| Crystal | Space group | Case | Functional | Remark | Result |
|---|---|---|---|---|---|
| RhCp(CO)2 adsorbed on Rh(111) precovered with 5.1 O per nm² | - | 1.57 nm² surface supercell | optB88-vdW//rev-vdW-DF2 | the same calculation in rev-vdW-DF2 missed its lab check on clean surfaces | energy of adsorption (negative = exothermic) -2.78 eV |
| Ta-doped SnO2 (P42/mnm, 2.08% of Sn sites substituted, 5.7×10²⁰ cm⁻³) | - | periodic dopants in charge state q = 0, undoped lattice parameters from r2SCAN, w/o SOC | TASK on r²SCAN geometries | not checked against measurements | mean energy of the lowest Ta d level in the conduction band (above the valence band edge) 3.93 eV; bottom of the lowest Ta d level in the conduction band (above the valence band edge) 3.90 eV; top of the lowest Ta d level in the conduction band (above the valence band edge) 4.02 eV; filling of the lowest Ta d level in the conduction band 0.0 %; share on Ta of the lowest Ta d level in the conduction band 61 % |
| a-HfO2/a-Al2O3 stack | - | O atom (bonded to 1 Al at 1.80 Å and 2 Hf at 2.01 to 2.27 Å; 4.9 Å from the defect's centre; 1.6 Å into the amorphous HfO2 from the interface) at an O vacancy (charge 0; 1.0 Å into the amorphous Al2O3 from the interface) in a stack | r²SCAN ΔSCF on HSE06 geometries | atoms' shifts narrowly missed their lab check; one small model of the interface | O 1s core-level shift relative to the same atom in the defect-free structure -0.07 eV |
| gas-phase dissociative ionization e⁻ + TiCl(OMe)3 → TiCl(OMe)2⁺ + OCH3 + 2 e⁻ | - | - | r²SCAN-D4//ωB97X-D3(BJ) | not checked against measurements | E_th (thermochemical, 0 K) 11.18 eV |
| amorphous SiO2 with 4.1×10¹⁴ OH/cm² | - | reaction O-H* + Ru(tmm)(CO)3 → O-Ru(CO)3(tmm·H)* (Ru(tmm)(CO)3 = tricarbonyl(trimethylenemethane)ruthenium) at a full inhibitor layer of acetic acid (bound by AcOH + OH* → C2H3O2* + H2O; 3.4 per nm²), less one molecule per cell,, 1.45 nm² surface unit cell | ωB97M-V//r²SCAN+rVV10 | not checked against measurements; one patch of a glass that a learned potential made; the slab has a lower form | transition-state energy relative to the separated reactants 0.73 eV; energy barrier with respect to the adsorbed state 1.42 eV; shift of the transition-state energy by the inhibitor, inhibited less uninhibited surface, each at its best site 0.60 eV; E(adsorbed products) − E(separated reactants) -0.50 eV |
| H-terminated Si(111) with one H per top-layer Si atom | - | etch step (*Si)3SiF + HCl(g) → (*Si)2SiClF + *SiH (HCl breaking the Si-Si back bond), surface unit cell of 1.15 nm² | r²SCAN+rVV10 | not checked against measurements | adsorption energy before reaction (negative if bound) -0.21 eV; product energy with respect to the separated reactants -0.19 eV |
| amorphous In-Ga-Zn oxide (In:Ga:Zn = 3:1:2) | - | O atom (bonded to 2 In and 1 Zn; to 3 In and 1 Zn without the defect; 2.58 Å from the defect) at an O vacancy (charge 0; the missing O was bonded to 2 In and 1 Ga; nearest metals Ga at 1.5 Å, In at 1.8 Å, In at 2.5 Å, Ga at 3.4 Å and Zn at 3.5 Å) | LAK on r²SCAN geometries | such values missed their lab check; a learned potential made the glass | ¹⁷O quadrupolar coupling constant C_Q 4.42 MHz |
| nickel monoaluminide | Pm-3m | Al vacancy at an APB lying on the (112) plane, R = 1/2[11-1] | r2SCAN | not checked against measurements; may be too low, as whole planes slid | E_seg at the site nearest the fault plane, negative for binding -0.912 eV |
| freestanding (101)-oriented tetragonal HfO2 (P42/nmc) thin film with a thickness of 6 cation layers | - | indexing cell: 3.6 × 3.6 × 5.2 Å, surfaces: bare, defects per 45 Å² cell: 2 La_Hf and 1 V_O, dopant position: second cation layer | r²SCAN on r²SCAN+rVV10 geometries | the same calculation in r2SCAN+rVV10 missed its lab check; the doped film is only metastable; includes the doped film's leaving its phase with the dopants in the middle | ΔE_seg referenced to the film's central layers (negative if exothermic) 0.237 eV per La |
| wurtzite AlN co-doped with Sr (8.33% of cation sites) and Hf (8.33% of cation sites) | - | zero pressure, one Al40Sr4Hf4N48 SQS | HSE06 | - | ε_11^S (static, ⊥ c) 9.00; κ_33 (static, fixed strain) 11.44 |
| the gas-phase reaction B(nPr)Cl2 → BHCl2 + propene | - | - | PBE0-D3(BJ) | - | absolute value of the TS imaginary frequency 330 1/cm; d(C-H) of the breaking bond in the transition state 1.833 angstrom; d(B-C) of the breaking bond in the transition state 1.772 angstrom; length of the incipient B-H bond at the first-order saddle point 1.224 angstrom |
| glassy InGaZnO4 | - | Zn atom (neighbours O at 1.87, 1.99, 2.06, 2.08 and 2.26 Å; nearest metal Ga at 2.90 Å), defect-free, melt-quenched sample 5 | r²SCAN ΔSCF | not checked against measurements; a learned potential made the glass | XPS chemical shift ΔE_b of the Zn 2p level relative to its mean in the defect-free film -0.34 eV |
| tetragonal P42/nmc phase of ZrO2 with Y (6.25% of cation sites) and Sc (6.25% of cation sites), charge-balanced by vacancies on 3.12% of the O sublattice | - | zero pressure, one Zr28Y2Sc2O62 SQS | HSE06 on r²SCAN+rVV10 geometries | not checked against measurements | theoretical band gap E_g (counting any defect levels) 5.6 eV |
| the Σ29 (423)[11-2] symmetric tilt grain boundary in bcc Mo | - | - | r2SCAN | - | largest interstitial site radius, taken to the nearest atomic centre rather than the atom's surface 2.19 angstrom |
| the reaction CNH2* → NH2* + C* on N-terminated ε-TaN(10-11) | - | - | r²SCAN+rVV10//rev-vdW-DF2 | not checked against measurements | ΔE_rxn (species adsorbed separately) -0.74 eV |
| cyclo[C(CHCH2)CHCHCHCH]* + * → cyclo[C(CHCH)CHCHCHCH]* + H* over Ir(111) | - | - | optB88-vdW//rev-vdW-DF2 | not checked against measurements | ΔE_rxn (species adsorbed separately) 0.15 eV |
| gaseous WHF4⁻ | - | anion of: tetrafluorohydridotungsten | ωB97M-V//ωB97X-D3(BJ) | - | spin multiplicity of the ground state 3 |
| the gas-phase dissociative electron attachment e⁻ + TiCp(OMe) → Ti(OMe) + Cp⁻ | - | - | B2GP-PLYP-D3(BJ)//ωB97X-D3(BJ) | not checked against measurements; a ground state's spin is unsure | E_th (thermochemical, 0 K) 2.90 eV |
| aqueous [Fe(H2O)6]³⁺ | - | octahedral, sextet | B3LYP-D4/C-PCM with no outer waters | - | r(O–H) for the most positive H 0.974 angstrom; E_ZPE 389.2 kJ mol⁻¹; coordination number of iron 6 |
| Ca2MgPd2 | Immm | structure optimized with r2SCAN, axes chosen so that c > b > a | LAK | - | average carrier speed at the Fermi level 7.84 ×10⁵ m/s |
| isolated system of one neutral krypton atom and one neutral barium atom | - | spin-polarized (unrestricted), lowest state found | scalar-relativistic r²SCAN | spin-contaminated, so the true ground state's may differ | net number of unpaired spins at a separation of 1.3 Å 0.00; net number of unpaired spins at a separation of 1.4 Å 2 |
| an isolated pair of neutral Sb and Os atoms | - | lowest electronic state found, relative to the separate atoms | scalar-relativistic ωB97M-V | not checked against measurements; lacks spin-orbit coupling, which matters here | energy relative to the separated atoms at R = 1.1 Å 196.5 eV; energy relative to the separated atoms at R = 1.2 Å 127.5 eV; energy relative to the separated atoms at R = 1.3 Å 83.23 eV; energy relative to the separated atoms at R = 1.4 Å 53.78 eV; energy relative to the separated atoms at R = 1.5 Å 34.60 eV; energy relative to the separated atoms at R = 1.6 Å 21.26 eV |
| amorphous In-Ga-Zn oxide (In:Ga:Zn = 1:1:2) | - | Zn atom (bonded to 4 O; 2.89 Å from the defect) at interstitial H (charge -1; as a hydroxyl; nearest metals Ga at 2.4 Å, In at 2.6 Å, Zn at 2.9 Å, Ga at 3.1 Å and Ga at 3.3 Å) | r2SCAN | not checked against measurements; a learned potential made the glass; metals trap two of the electrons, and in HSE06 such forms are almost never as stable as charge +1; includes a lasting rearrangement of the glass; without the cell's charged background, about 0.2 eV higher per unit of positive charge; with the core hole its sign may differ | ΔE_B(Zn 1s, initial state) with respect to the pristine-film Zn average 0.00 eV; initial-state Zn 1s core-level shift (CLS) from the same atom's binding energy in the pristine structure -0.20 eV |
| bare C54 TiSi2(001) surface | - | (cyclopentadienyl)tris(dimethylamido)hafnium adsorbed, 1.57 nm² surface unit cell | RPBE//r²SCAN+rVV10 | not checked against measurements; the adsorbed molecule has a nearly broken bond; the slab has a lower form | adsorption energy for molecular (undissociated) adsorption, negative if favourable 0.78 eV |
| TiO2 with an amorphous structure | - | reaction Ti-O + NH3 → Ti-NH2 + H-O of one molecule with one Ti-O bond, arithmetic mean across 3 typical bonds | r²SCAN+rVV10 | this method missed its lab check on reaction energies; a learned potential made the glass; the search is unsure in glasses with a metal; at some sites the attacked bond doesn't fully break | energy change on reaction, starting from the free gas and the gas-free glass (negative when favoured) 1.30 eV |
| second transition state in the aqueous cleavage of the Si-N bond of Si(NHSiH3)2F-NHSiH3 (a cluster model of silicon nitride) by HO2⁻ (keeping its O-O bond) | - | 3 further explicit waters, etchant at 1 mol/L, associative path; at this point: H transfer | B3LYP-D4/C-PCM | - | Si–N_LG distance (LG: leaving group) 1.841 angstrom; magnitude of the imaginary wavenumber 914 1/cm |
| CoSi2(110) slab with one Ge atom substituted at the Si site 3.8 Å below its Co/Si-terminated surface | - | - | r²SCAN+rVV10 on rescaled rev-vdW-DF2 geometries | the same calculation in rev-vdW-DF2 missed its lab check on pure metals | substitutional formation energy E_form (Ge supplied by solid germanium, Si removed to solid silicon) 0.72 eV |
| Cl-covered Ge(110) | - | reaction GeH4(g) + Cl* → GeH3* + HCl(g) (exchange with a surface group; the two bonds swap partners) at a surface Ge atom, surface cell area 1.36 nm² | HSE06-D3(BJ)//r²SCAN+rVV10 | not checked against measurements; a state may be no true minimum; includes the strain of a crowded layer | reaction energy to the adsorbed product state, referenced to the separated reactants, before desorption 1.99 eV |
| F-terminated Si0.5Ge0.5(100)-(2×1) surface with one F per dimer atom | - | etch step (*Ge)2GeF2 + HF(g) → (*Ge)GeF3 + *GeH (HF breaking the Ge-Ge back bond; once the site has reacted with 1 F2), surface unit cell of 1.22 nm² | transition-state theory on ωB97M-V//r²SCAN+rVV10 | r2SCAN+rVV10 missed its lab check on barriers; one random arrangement of the alloy | lg(r/s⁻¹) per free surface site at 25 °C, starting from the gas at a pressure of 1 Torr -22.7; lg(r/s⁻¹) per free surface site at 250 °C, starting from the gas at a pressure of 1 Torr -11.7; lg(r/s⁻¹) per free surface site at 600 °C, starting from the gas at a pressure of 1 Torr -5.7; log10 of the rate coefficient in s⁻¹ for crossing the activation barrier from the adsorbed state, 25 °C -21.4; log10 of the rate coefficient in s⁻¹ for crossing the activation barrier from the adsorbed state, 250 °C -6.7; log10 of the rate coefficient in s⁻¹ for crossing the activation barrier from the adsorbed state, 600 °C 1.0 |
| Ni(C4H13N3)(H2O)3²⁺ (aq) | - | octahedral, triplet, ligand bound by 3 amine N; ligand, in any protonation state: diethylenetriamine | ωB97M-V/SMD//B3LYP-D4 with 12 explicit outer waters | - | total IAO charge on the outer water molecules 0.36 e |
| hydroxylated monoclinic ZrO2(-111), with 4.5 bridging OH per nm² | - | MoO2Cl2 adsorbed on a full inhibitor layer of butanethiol (bound by BuSH + OH* → C4H9S* + H2O; 3.0 per nm²), less one molecule per cell,, 1.33 nm² cell | transition-state theory on rev-vdW-DF2//r²SCAN+rVV10 | not checked against measurements; with estimated vibrations | Arrhenius activation energy for molecular desorption (400 °C) 1.92 eV; 250 °C rate constant for desorption as the intact molecule, as log10(k/s⁻¹) 0.1; 400 °C rate constant for desorption as the intact molecule, as log10(k/s⁻¹) 4.3; 550 °C rate constant for desorption as the intact molecule, as log10(k/s⁻¹) 6.9 |
| the gas-phase reaction cyclo[CH2CH2CH2CHCH] → CpH + H2 | - | - | r²SCAN+rVV10//PBE0-D3(BJ) | the same calculation in ωB97M-V missed its lab check on main-group barriers | one-step enthalpy of activation, 298 K 216.3 kJ mol⁻¹ |